Crystal & Symmetry & Method & θ$_D$ from elastic constants [K] \\
\hline
Ta$_6$OsRu & C2/m & MACE-MPA-0 (machine-learned potential) & 296.5 \\
CuAgAl2S2Te2 & P1 & GAM & 250.4 \\
Ba$_2$MgB$_2$S$_6$ & C2/m & DFT (PBEsol) & 260.3 \\
C$_8$N$_4$H$_{24}$BrCl & P2$_1$ & r2SCAN meta-GGA & 318.5 \\
Au2SeCl2 & P-1 & DFT (PBEsol) & 115.2 \\
Ta6W5Mo & Immm & DFT (PBEsol) & 286.9 \\
Hf$_2$PtPb & P4/mmm & PET-OMat-S (machine-learned potential) & 158.5 \\
RuRhNi$_3$ & Cm & PET-OMat-S (machine-learned potential) & 454.0 \\
Hf$_2$Zr$_2$C & C2/m & r2SCAN meta-GGA & 324.8 \\
Ca$_2$Pt$_2$GaSn$_3$ & Cm & r2SCAN meta-GGA & 242.8 \\
Ti2Mn3PdCd2 & Fmmm & PET-OMat-S (machine-learned potential) & 296.9 \\
Si$_2$CSn & Ama2 & PET-OMAD-S (machine-learned potential) & 334.0 \\
TeSeO$_4$ & C222$_1$ & AM05 & 245.3 \\
Ta$_2$Ir$_5$RuSi$_4$ & I4/mmm & r2SCAN meta-GGA & 414.1 \\
Pt$_{12}$CoNi$_2$ & I4/m & EAM (force field) & 270.2 \\
LaPtGe$_2$ & Cmcm & DFT (PBEsol) & 266.6 \\